{"formula": "Ni₃Pt₅Si₄", "sg": "No. 121", "case": "I4̄2m chemical order, 58% hetero-pairs", "xc": "r2SCAN", "calculated energy band gap [eV]": 0.00}
{"formula": "ordered AgInSe₁.₂₅S₀.₇₅", "sg": "No. 1", "case": "(001) in-plane biaxial strain of -2%", "xc": "GW (G0W0@r²SCAN)", "calculated energy band gap [eV]": 0.99}
{"formula": "SrRh₂SiGe", "sg": "No. 8", "xc": "HISS", "calculated energy band gap [eV]": 0.00}
{"formula": "ordered In₄BiAs₀.₅P₁.₅", "sg": "No. 6", "xc": "HSE06", "average volume per atom [Å^3/atom]": 25.2}